DFT results

Formula	Space group	System	Functional	Remark	Q (V_Mo mechanism, equilibrium, Mo-rich, from the most stable site) [eV]	Equilibrium activation energy for diffusion by the Mo vacancy mechanism, relative to its most stable site (Al-rich limit) [eV]
AlMo<sub>3</sub>	Pm-3n	Sb in solid solution, chemical potentials bounded by the elemental phases or spontaneous vacancy formation, competing compounds not considered	optB86b-vdW on r2SCAN geometries	the same calculation in r2SCAN missed its lab check; this route is in doubt	7.33	5.81